formula, space group, case, observed, method, remark, result
V₂MgO₂F₈, "C2/m, no. 12", -, -, r2SCAN+rVV10, -, volume 13.8 Å³/atom
AgKF₂, "P6₃/mmc, no. 194", biaxially strained by -1.5% in the (112̄0) plane, -, r2SCAN, without LO-TO splitting, highest zone-center phonon 354 cm-1
SnPbSTe, "C2/m, no. 12", -, -, SevenNet-l3i5 (machine-learned potential), -, lowest optical phonon at the zone centre (negative if imaginary) -31.89 cm⁻¹
L12 Al₃Ti, "Pm3̄m, no. 221", biaxially strained by +0.5% in the (001) plane, -, LDA, -, density of states within about 0.2 eV of the Fermi level 0.602 states/eV per atom; mean Fermi velocity 5.137 10⁵ m/s
Co₃SiAl₂, "P4/mmm, no. 123", -, -, PET-OMat-S (machine-learned potential), -, bulk modulus 185 GPa
Al₄GaN₅, "I4̄, no. 82", at a pressure of 5 GPa, -, HSE06, -, calculated band gap 4.64 eV
VCa₂O₄, "I4/mmm, no. 139", -, -, r2SCAN, -, volume 11.8 Å³/atom
white tin (Sn), -, uniaxial strain ∥ [001]: -1%, "Sn (β-Sn, I41/amd): highest zone-centre phonon = 126.6 cm⁻¹ (Γ5 mode, zero-pressure value of fit to pressure data, Raman spectroscopy)", HSE06, without LO-TO splitting, highest zone-center phonon 127 cm-1